Crystal & System & Method & Remark & Result \\
\hline
gas-phase ion-pair formation e⁻ + Te(iPr)Cl → Te(iPr)⁺ + Cl⁻ + e⁻ & - & PBE0-D3(BJ)//ωB97X-D3(BJ) & not checked against measurements & thermodynamic energy threshold E$_{thr}$ at 0 K 7.23 eV \\
the Si adatom on Si-terminated C40 NbSi2(10-12) & ideal cut, lowest-energy termination & RPBE & the same calculation in r2SCAN missed its lab check on pure metals' adatoms; uses lower magnetic states in which it wasn't relaxed; this ideal face wouldn't be stable in equilibrium & diffusion barrier E$_{m}$ along [010] 0.59 eV; E$_{TS}$ − E(lowest metastable state) on the migration path along [010] 0.43 eV; migration barrier across [010] 0.76 eV; hopping barrier across [010] measured from the deepest metastable state on the hop path 0.66 eV \\